Simulation summary

Crystal & Space group & Case & Theory & Computed band gap [eV] & observed \\
\hline
rhombohedral La6BiO12 (lanthanum bismuth oxide) & R-3 & - & AM05 & 0.00 & - \\
trigonal MgCd2SSe2 & P3m1 & - & HSE & 1.10 & - \\
rhombohedral intermetallic Ba8NiPt3 & R-3m & - & HISS & 0.00 & - \\
rhombohedral Ba3As2O8 & R-3m & - & HSE & 6.28 & - \\
trigonal intermetallic MoPt2Au2 & P-3m1 & - & GGA-PBEsol & 0.00 & - \\
orthorhombic Al2Ga2SbAs3 & Pmm2 & +1.5% biaxial strain in the (001) plane & DD-RSH-CAM & 1.23 & - \\
zinc-blende magnesium selenide & F-43m & -2.25% biaxial strain in the (110) plane & PBE0 & 4.26 & unstrained MgSe (zinc blende, F-43m): band gap 4.05 eV (300 K) \\
orthorhombic Fr2PdPtH4 (francium palladium platinum hydride) & Amm2 & - & HISS & 1.70 & - \\
rhombohedral LaAl4AgS8 (lanthanum aluminum silver sulfide) & R3m & - & GGA-PBEsol & 1.59 & - \\
monoclinic HgTl2PbBr4 (mercury thallium lead bromide) & C2/m & -2.25% biaxial strain in the (010) plane & HSE & 2.44 & - \\
tetragonal SrAg2P (strontium silver phosphide) & I-4m2 & - & HSE & 0.00 & - \\
orthorhombic MnCd3O4 (manganese cadmium oxide) & Pmmm & - & PBEsol+DMFT & 1.11 & - \\